Simulation summary

Compound  Space group  Functional  Remark  Result  experiment
Li2ZrTeO6  R3  an optimally tuned hybrid (PBE-based)  -  tuned short-range Fock exchange fraction α 26.6 %; quadratic spread of the Wannier function used to tune the functional 1.34 Å²  -
RaAc2Sn3O10  P4/mmm  a calculation of effective masses (r2SCAN on HSE06's structure, without spin-orbit coupling)  -  lowest hole effective mass in any crystal direction 3.65 m₀; hole effective mass in the heaviest direction 13.66 m₀; energy separation to the next band at the valence band maximum 0.23 eV; minimum energy separation to the next conduction band for states near the CBM 1.02 eV; minimum VB1–VB2 splitting over states near the VBM 0.00 eV  -
monoclinic lithium zirconate  -  r2SCAN+rVV10  -  mean effective mass m* of the heavier charge carrier 2.30 m₀; ratio of the larger to the smaller of the average electron and hole effective masses 2.96  -
Bi2TaNbO8  C2  DD-r2SCANH with spin-orbit coupling  -  calculated band gap 3.84 eV  -
β-NaFeO2-type zinc germanium nitride  -  r2SCAN  -  formation energy per atom -0.34 eV atom⁻¹  -
RhSn3PO4  R3  HSE06  -  calculated band gap 1.02 eV  -
RbTlI2Br2  I4mm  r2SCAN, of the electrons alone, at long wavelengths  -  refractive index anisotropy (Δn) 0.802  -
RbPt2Se3  R-3m  derived from G0W0 from r2SCAN  -  calculated absolute difference between the G0W0 band gap and 2.3 eV 0.55 eV  -
Cs2LuF5  Amm2  r2SCAN  -  volume 20.4 Å³ per atom  -
KI2Cl  P2/m  r2SCAN+rVV10  -  magnetic moment per atom 0.00 μ_B/atom  -
CsKI2F4  C2/c  r2SCAN+rVV10  -  formation energy per atom -2.03 eV atom⁻¹  -
MgCd2TeO6  P21/c  G0W0 with spin-orbit coupling  -  calculated band gap 3.85 eV  -
CsNbTeBr4  Imm2  r2SCAN  -  magnetic moment per atom 0.00 μ_B/atom  -
TlCuThTe3  Cmcm  PBEsol  without LO-TO splitting  highest Γ-point phonon frequency 163 cm⁻¹  -
LiAlO2 (lithium aluminate)  P4/nmm  r2SCAN, of the electrons alone  -  n 1.627; refractive index anisotropy (Δn) 0.019  LiAlO2 (orthorhombic, Pna21): refractive index = 1.604 (at 589 nm, least principal value)
SrAuSiH  P3m1  PBEsol  -  resistivity ρ at 300 K 29.7 μΩ-cm  -
SnP2Se6  R3  rev-vdW-DF2  -  magnetic moment per atom 0.00 μ_B/atom  -
Ca2VN3  Cmc21  r2SCAN+rVV10  -  formation energy per atom -1.35 eV atom⁻¹  -
CuS (copper(II) sulfide)  Amm2  r2SCAN  -  formation energy per atom -0.28 eV atom⁻¹  CuS (P63/mmc): formation enthalpy = -54 kJ/mol (298 K)
LaScN2  R-3m  r2SCAN  without LO-TO splitting  highest Γ-point phonon frequency 554 cm⁻¹  -
Hf(CN2)2 (hafnium carbodiimide)  Pn-3m  r2SCAN+rVV10  -  crystallographic density Dx 2.10 g/cm^3; E_compound − E_competing phases 255 meV per atom; energy of cohesion 6.33 eV atom⁻¹  -
Rb2Al2As2O7  P-3m1  r2SCAN  -  crystallographic density Dx 3.61 g/cm^3; E_compound − E_competing phases -34 meV per atom; energy of cohesion 4.96 eV atom⁻¹  -
AgAuO3  Cc  HSE06  -  calculated min. direct gap 2.11 eV; calculated band gap in the presence of spin-orbit coupling 1.78 eV  -
Rb2SnS2  Pm  r2SCAN+rVV10  -  formation energy per atom -0.96 eV atom⁻¹  -